α-cristobalite SiO2(101) with 4.9 single silanols per nm², C atom (in C5HCuF6O2; bonded to O and 2 C; one of 2 alike) of the adsorbed product of the step O-H* + Cu(hfac)2 → O-Cu(hfac)* + Hhfac, coverage 0.61 per nm² by r²SCAN ΔSCF on r²SCAN+rVV10 geometries (remark: not checked against measurements; the product may have lower forms) → initial-state component of the C 1s binding energy shift with respect to C coordinated by 4 H atoms in gaseous CH4 5.08 eV